DFT-LDA gives bilayer AlTe (GaSe-type, parallel) under interlayer sliding AbbA BccB → AbbA CaaC (sites lettered from the bottom, anions in capitals) (remark: not checked against measurements) an energy of a shear domain wall (Frenkel-Kontorova model) of 0.696 eV/nm, an energy of a tensile domain wall (Frenkel-Kontorova model) of 1.131 eV/nm and a width of a tensile domain wall (Frenkel-Kontorova model) of 6.23 nm.

DFT-LDA predicts that a bilayer of α-In2Se3-type In2S3 (fourfold side down) on α-In2Se3-type In2S3 (fourfold side up) sliding from AcBbA BcCaB to AcBbA CaAbC stacking (at +4% biaxial strain, sites lettered from the bottom, anions in capitals) (remark: not checked against measurements) has an energy of a shear domain wall (Frenkel-Kontorova model) of 0.806 eV/nm, an energy of a tensile domain wall (Frenkel-Kontorova model) of 1.426 eV/nm and a width of a tensile domain wall (Frenkel-Kontorova model) of 4.80 nm.